Calculations on a Zn atom (neighbours O at 1.87, 1.91 and 1.97 Å; nearest metal Ga at 3.05 Å; 2.57 Å from the defect) at an O vacancy (charge +1; the missing O was bonded to 2 Ga and 1 Zn; nearest metals Ga at 1.9 Å, Zn at 2.6 Å, Ga at 2.9 Å, Zn at 3.1 Å and Zn at 3.2 Å) in amorphous In-Ga-Zn oxide (In:Ga:Zn = 1:1:2) with HSE06 on r²SCAN geometries (remark: not checked against measurements; a learned potential made the glass; the isotropic part lacks core polarization; this form is never the stable one in HSE06) yield an isotropic ⁶⁷Zn hyperfine coupling constant of 17.6 MHz, a ⁶⁷Zn hyperfine principal value (smallest in magnitude) of 14.7 MHz, a ⁶⁷Zn hyperfine tensor eigenvalue of second-largest magnitude of 16.1 MHz and a ⁶⁷Zn HFC tensor principal value of greatest magnitude of 21.9 MHz.
With LAK on r²SCAN geometries, we obtain for a Zn atom (neighbours O at 1.97, 1.97, 1.99 and 2.01 Å; nearest metal Zn at 2.75 Å; 2.27 Å from the defect) at interstitial H (charge 0; as H on metal; nearest metals Zn at 1.7 Å, In at 2.0 Å, Zn at 2.3 Å, In at 2.8 Å and In at 2.9 Å) in amorphous In-Zn oxide (In:Zn = 1:2) (remark: a learned potential made the glass; the structure isn't a minimum in HSE06; the isotropic part lacks core polarization; this form is never the stable one in HSE06) an isotropic ⁶⁷Zn hyperfine coupling constant of -10.6 MHz, a ⁶⁷Zn hyperfine principal value (smallest in magnitude) of -9.2 MHz, a ⁶⁷Zn hyperfine tensor eigenvalue of second-largest magnitude of -10.4 MHz and a ⁶⁷Zn HFC tensor principal value of greatest magnitude of -12.1 MHz.
Calculations on a Zn atom (neighbours O at 1.92, 1.93, 1.97 and 2.02 Å; nearest metal Ga at 2.93 Å; 4.9 Å from the defect) at an O vacancy holding one H (charge 0; as H on metal; the missing O was bonded to 2 Ga and 1 Zn; nearest metals Ga at 1.9 Å, Ga at 1.9 Å, Zn at 2.0 Å, Ga at 3.6 Å and Ga at 3.6 Å) in amorphous gallium zinc oxide with an atomic Ga:Zn ratio of 1:1 with HSE06 on r²SCAN geometries (remark: not checked against measurements; a learned potential made the glass; it may ionize in a larger cell; the isotropic part lacks core polarization; this form is never the stable one in HSE06) yield an isotropic ⁶⁷Zn hyperfine coupling constant of 15.1 MHz, a ⁶⁷Zn hyperfine principal value (smallest in magnitude) of 14.3 MHz, a ⁶⁷Zn hyperfine tensor eigenvalue of second-largest magnitude of 14.8 MHz and a ⁶⁷Zn HFC tensor principal value of greatest magnitude of 16.4 MHz.
With DFT (r2SCAN), we obtain for a Zn atom (neighbours O at 1.95, 1.96, 1.99 and 2.00 Å; nearest metal Zn at 3.04 Å; 2.65 Å from the defect) at interstitial H (charge 0; as H on metal; nearest metals Ga at 1.8 Å, Zn at 2.6 Å, Zn at 2.7 Å, Ga at 2.7 Å and In at 3.1 Å) in In-Ga-Zn oxide (amorphous, 5:1:6 metal atomic ratio) (remark: a learned potential made the glass; the isotropic part lacks core polarization; this form is never the stable one in HSE06) an isotropic ⁶⁷Zn hyperfine coupling constant of -7.2 MHz, a ⁶⁷Zn hyperfine principal value (smallest in magnitude) of -6.9 MHz, a ⁶⁷Zn hyperfine tensor eigenvalue of second-largest magnitude of -7.2 MHz and a ⁶⁷Zn HFC tensor principal value of greatest magnitude of -7.5 MHz.
Calculations on a Zn atom (neighbours O at 1.93, 1.98, 2.02 and 2.07 Å; nearest metal Zn at 2.77 Å; 5.26 Å from the defect) at an O vacancy (charge +1; the missing O was bonded to 4 Zn; nearest metals Zn at 1.7 Å, Zn at 1.9 Å, Zn at 2.1 Å, Zn at 2.5 Å and Zn at 3.4 Å) in amorphous gallium zinc oxide with an atomic Ga:Zn ratio of 1:5 with LAK on r²SCAN geometries (remark: not checked against measurements; a learned potential made the glass; the isotropic part lacks core polarization; this form is never the stable one in HSE06) yield an isotropic ⁶⁷Zn hyperfine coupling constant of 5.0 MHz, a ⁶⁷Zn hyperfine principal value (smallest in magnitude) of 4.5 MHz, a ⁶⁷Zn hyperfine tensor eigenvalue of second-largest magnitude of 4.6 MHz and a ⁶⁷Zn HFC tensor principal value of greatest magnitude of 6.0 MHz.
Calculations on a Zn atom (neighbours O at 1.93, 1.98, 2.05 and 2.20 Å; nearest metal Ga at 2.78 Å; 1.87 Å from the defect) at an O vacancy (charge +1; the missing O was bonded to 1 In, 1 Ga and 2 Zn; nearest metals Zn at 1.9 Å, Ga at 2.0 Å, In at 2.5 Å, Zn at 2.9 Å and Ga at 3.7 Å) in amorphous InGaZnO4 (cooled at 3 K/ps) with LAK on r²SCAN geometries (remark: not checked against measurements; a learned potential made the glass; the isotropic part lacks core polarization; this form is never the stable one in HSE06) yield an isotropic ⁶⁷Zn hyperfine coupling constant of 29.3 MHz, a ⁶⁷Zn hyperfine principal value (smallest in magnitude) of 21.3 MHz, a ⁶⁷Zn hyperfine tensor eigenvalue of second-largest magnitude of 27.1 MHz and a ⁶⁷Zn HFC tensor principal value of greatest magnitude of 39.4 MHz.
With HSE06 on r²SCAN geometries, we obtain for a Zn atom (neighbours O at 1.93, 1.97, 2.01, 2.18 and 2.37 Å; nearest metal Ga at 2.95 Å; 4.99 Å from the defect) at an O vacancy holding one H (charge 0; as H on metal; the missing O was bonded to 2 Ga and 1 Zn; nearest metals Ga at 1.9 Å, Ga at 2.0 Å, Zn at 2.3 Å, Ga at 3.2 Å and Ga at 3.3 Å) in amorphous gallium zinc oxide with an atomic Ga:Zn ratio of 5:1 (remark: not checked against measurements; a learned potential made the glass; it may ionize in a larger cell; the isotropic part lacks core polarization; this form is never the stable one in HSE06) an isotropic ⁶⁷Zn hyperfine coupling constant of 21.1 MHz, a ⁶⁷Zn hyperfine principal value (smallest in magnitude) of 20.4 MHz, a ⁶⁷Zn hyperfine tensor eigenvalue of second-largest magnitude of 20.5 MHz and a ⁶⁷Zn HFC tensor principal value of greatest magnitude of 22.4 MHz.
Calculations on a Zn atom (neighbours O at 1.96, 1.98, 2.00 and 2.21 Å; nearest metal Ga at 2.88 Å; 2.46 Å from the defect) at an O vacancy (charge +1; the missing O was bonded to 2 Ga and 1 Zn; nearest metals Ga at 1.7 Å, Zn at 1.9 Å, Zn at 2.5 Å, Ga at 3.2 Å and Zn at 3.6 Å) in amorphous Ga-Zn oxide (Ga:Zn = 1:2) with DFT (r2SCAN) (remark: not checked against measurements; a learned potential made the glass; the isotropic part lacks core polarization; this form is never the stable one in HSE06) yield an isotropic ⁶⁷Zn hyperfine coupling constant of 11.3 MHz, a ⁶⁷Zn hyperfine principal value (smallest in magnitude) of 9.5 MHz, a ⁶⁷Zn hyperfine tensor eigenvalue of second-largest magnitude of 10.0 MHz and a ⁶⁷Zn HFC tensor principal value of greatest magnitude of 14.2 MHz.
Calculations on a Zn atom (neighbours O at 1.89, 1.95, 1.97 and 2.01 Å; nearest metal Zn at 3.01 Å; 4.72 Å from the defect) at an O vacancy holding one H (charge 0; as H on metal; the missing O was bonded to 3 Ga; nearest metals Ga at 1.7 Å, Ga at 1.9 Å, Ga at 2.2 Å, Zn at 3.1 Å and Ga at 3.1 Å) in amorphous gallium zinc oxide with an atomic Ga:Zn ratio of 2:1 with LAK on r²SCAN geometries (remark: not checked against measurements; a learned potential made the glass; the isotropic part lacks core polarization; this form is never the stable one in HSE06) yield an isotropic ⁶⁷Zn hyperfine coupling constant of 11.7 MHz, a ⁶⁷Zn hyperfine principal value (smallest in magnitude) of 10.7 MHz, a ⁶⁷Zn hyperfine tensor eigenvalue of second-largest magnitude of 10.7 MHz and a ⁶⁷Zn HFC tensor principal value of greatest magnitude of 13.7 MHz.
Calculations on a Zn atom (neighbours O at 1.90, 1.96, 2.02, 2.10 and 2.13 Å; nearest metal Ga at 2.73 Å; 3.67 Å from the defect) at interstitial H (charge 0; as H on metal; nearest metals Zn at 1.6 Å, In at 2.2 Å, Ga at 2.5 Å, Ga at 3.1 Å and Ga at 3.2 Å) in In-Ga-Zn oxide (amorphous, 1:3:2 metal atomic ratio) with LAK on r²SCAN geometries (remark: a learned potential made the glass; the structure isn't a minimum in HSE06; the isotropic part lacks core polarization; this form is never the stable one in HSE06) yield an isotropic ⁶⁷Zn hyperfine coupling constant of -29.0 MHz, a ⁶⁷Zn hyperfine principal value (smallest in magnitude) of -12.1 MHz, a ⁶⁷Zn hyperfine tensor eigenvalue of second-largest magnitude of -31.8 MHz and a ⁶⁷Zn HFC tensor principal value of greatest magnitude of -43.2 MHz.
With DFT (r2SCAN), we obtain for a Zn atom (neighbours O at 1.94, 1.95, 1.97 and 2.06 Å; nearest metal In at 3.06 Å; 2.56 Å from the defect) at an O vacancy holding one H (charge 0; as H on metal; the missing O was bonded to 2 In, 1 Ga and 1 Zn; nearest metals In at 1.7 Å, In at 1.8 Å, Ga at 2.5 Å, Zn at 2.6 Å and Zn at 3.2 Å) in In-Ga-Zn oxide (amorphous, 2:1:3 metal atomic ratio) (remark: not checked against measurements; a learned potential made the glass; the isotropic part lacks core polarization; this form is never the stable one in HSE06) an isotropic ⁶⁷Zn hyperfine coupling constant of -8.3 MHz, a ⁶⁷Zn hyperfine principal value (smallest in magnitude) of -7.1 MHz, a ⁶⁷Zn hyperfine tensor eigenvalue of second-largest magnitude of -8.9 MHz and a ⁶⁷Zn HFC tensor principal value of greatest magnitude of -8.9 MHz.
With LAK on r²SCAN geometries, we obtain for a Zn atom (neighbours O at 1.94, 1.97, 1.97 and 2.03 Å; nearest metal Zn at 2.74 Å; 4.12 Å from the defect) at an O vacancy (charge +1; the missing O was bonded to 1 In and 2 Ga; nearest metals Ga at 1.8 Å, In at 2.3 Å, Ga at 2.6 Å, Ga at 3.4 Å and Ga at 3.8 Å) in In-Ga-Zn oxide (amorphous, 2:3:1 metal atomic ratio) (remark: not checked against measurements; a learned potential made the glass; the isotropic part lacks core polarization; this form is never the stable one in HSE06) an isotropic ⁶⁷Zn hyperfine coupling constant of 27.0 MHz, a ⁶⁷Zn hyperfine principal value (smallest in magnitude) of 26.0 MHz, a ⁶⁷Zn hyperfine tensor eigenvalue of second-largest magnitude of 26.1 MHz and a ⁶⁷Zn HFC tensor principal value of greatest magnitude of 28.8 MHz.
Calculations on a Zn atom (neighbours O at 2.02, 2.02, 2.02 and 2.02 Å; nearest metal Zn at 2.83 Å; 4.18 Å from the defect) at interstitial H (charge 0; as H on metal; nearest metals Zn at 1.8 Å, Zn at 1.9 Å, Zn at 2.9 Å, Zn at 2.9 Å and Ga at 3.2 Å) in In-Ga-Zn oxide (amorphous, 1:1:4 metal atomic ratio) with LAK on r²SCAN geometries (remark: a learned potential made the glass; the isotropic part lacks core polarization; this form is never the stable one in HSE06) yield an isotropic ⁶⁷Zn hyperfine coupling constant of -5.0 MHz, a ⁶⁷Zn hyperfine principal value (smallest in magnitude) of -4.6 MHz, a ⁶⁷Zn hyperfine tensor eigenvalue of second-largest magnitude of -4.8 MHz and a ⁶⁷Zn HFC tensor principal value of greatest magnitude of -5.7 MHz.
With DFT (r2SCAN), we obtain for a Zn atom (neighbours O at 1.87 and 1.90 Å; nearest metal Zn at 2.90 Å; 1.74 Å from the defect) with the most spin in its sphere at an O vacancy (charge +1; the missing O was bonded to 1 Ga and 3 Zn; nearest metals Zn at 1.7 Å, Zn at 2.0 Å, Zn at 2.6 Å, Ga at 2.7 Å and Ga at 3.4 Å) in In-Ga-Zn oxide (amorphous, 1:3:6 metal atomic ratio) (remark: not checked against measurements; a learned potential made the glass; the isotropic part lacks core polarization; this form is never the stable one in HSE06) an isotropic ⁶⁷Zn hyperfine coupling constant of 497 MHz, a ⁶⁷Zn hyperfine principal value (smallest in magnitude) of 486 MHz, a ⁶⁷Zn hyperfine tensor eigenvalue of second-largest magnitude of 488 MHz and a ⁶⁷Zn HFC tensor principal value of greatest magnitude of 517 MHz.
Calculations on a Zn atom (neighbours O at 1.86, 1.91, 2.05 and 2.06 Å; nearest metal Zn at 2.71 Å; 4.7 Å from the defect) at an O vacancy (charge +1; the missing O was bonded to 4 Zn; nearest metals Zn at 1.7 Å, Zn at 2.0 Å, Zn at 2.4 Å, Zn at 2.5 Å and Zn at 3.4 Å) in amorphous indium zinc oxide with an atomic In:Zn ratio of 1:3 with HSE06 on r²SCAN geometries (remark: not checked against measurements; a learned potential made the glass; the isotropic part lacks core polarization; this form is never the stable one in HSE06) yield an isotropic ⁶⁷Zn hyperfine coupling constant of 17.8 MHz, a ⁶⁷Zn hyperfine principal value (smallest in magnitude) of 16.9 MHz, a ⁶⁷Zn hyperfine tensor eigenvalue of second-largest magnitude of 17.1 MHz and a ⁶⁷Zn HFC tensor principal value of greatest magnitude of 19.5 MHz.
With HSE06 on r²SCAN geometries, we obtain for a Zn atom (neighbours O at 1.88, 1.93 and 1.93 Å; nearest metal Ga at 3.09 Å; 2.0 Å from the defect) at an O vacancy (charge +1; the missing O was bonded to 1 In, 1 Ga and 1 Zn; nearest metals Ga at 2.0 Å, Zn at 2.0 Å, In at 2.9 Å, Ga at 3.1 Å and Ga at 3.2 Å) in In-Ga-Zn oxide (amorphous, 1:2:1 metal atomic ratio) (remark: not checked against measurements; a learned potential made the glass; the isotropic part lacks core polarization; this form is never the stable one in HSE06) an isotropic ⁶⁷Zn hyperfine coupling constant of 103 MHz, a ⁶⁷Zn hyperfine principal value (smallest in magnitude) of 96.0 MHz, a ⁶⁷Zn hyperfine tensor eigenvalue of second-largest magnitude of 97.0 MHz and a ⁶⁷Zn HFC tensor principal value of greatest magnitude of 117 MHz.
Calculations on a Zn atom (neighbours O at 1.96, 1.98, 1.98 and 2.04 Å; H at 1.71 Å; nearest metal Zn at 2.71 Å; 1.71 Å from the defect) at interstitial H (charge 0; as H on metal; nearest metals Zn at 1.7 Å, In at 2.1 Å, Zn at 2.4 Å, Zn at 2.9 Å and In at 3.0 Å) in amorphous In-Zn oxide (In:Zn = 1:1) with DFT (r2SCAN) (remark: a learned potential made the glass; the structure isn't a minimum in HSE06; the isotropic part lacks core polarization; this form is never the stable one in HSE06) yield an isotropic ⁶⁷Zn hyperfine coupling constant of -55.8 MHz, a ⁶⁷Zn hyperfine principal value (smallest in magnitude) of -38.2 MHz, a ⁶⁷Zn hyperfine tensor eigenvalue of second-largest magnitude of -56.0 MHz and a ⁶⁷Zn HFC tensor principal value of greatest magnitude of -73.1 MHz.
With LAK on r²SCAN geometries, we obtain for a Zn atom (neighbours O at 1.92, 1.97 and 2.07 Å; nearest metal Zn at 2.70 Å; 1.84 Å from the defect) at an O vacancy (charge +1; the missing O was bonded to 1 In and 2 Zn; nearest metals Zn at 1.8 Å, In at 2.1 Å, Zn at 2.5 Å, In at 3.5 Å and In at 3.5 Å) in amorphous In-Zn oxide (In:Zn = 2:1) (remark: not checked against measurements; a learned potential made the glass; the isotropic part lacks core polarization; this form is never the stable one in HSE06) an isotropic ⁶⁷Zn hyperfine coupling constant of 176 MHz, a ⁶⁷Zn hyperfine principal value (smallest in magnitude) of 163 MHz, a ⁶⁷Zn hyperfine tensor eigenvalue of second-largest magnitude of 168 MHz and a ⁶⁷Zn HFC tensor principal value of greatest magnitude of 197 MHz.
With DFT (r2SCAN), we obtain for a Zn atom (neighbours O at 1.87, 1.91, 1.98 and 2.01 Å; nearest metal Zn at 2.77 Å; 3.29 Å from the defect) at interstitial H (charge 0; as H on metal; nearest metals Zn at 1.7 Å, Zn at 1.8 Å, Zn at 2.1 Å, Zn at 3.0 Å and Zn at 3.1 Å) in amorphous indium zinc oxide with an atomic In:Zn ratio of 1:5 (remark: a learned potential made the glass; the structure isn't a minimum in HSE06; the isotropic part lacks core polarization; this form is never the stable one in HSE06) an isotropic ⁶⁷Zn hyperfine coupling constant of -7.9 MHz, a ⁶⁷Zn hyperfine principal value (smallest in magnitude) of -5.5 MHz, a ⁶⁷Zn hyperfine tensor eigenvalue of second-largest magnitude of -8.1 MHz and a ⁶⁷Zn HFC tensor principal value of greatest magnitude of -10.2 MHz.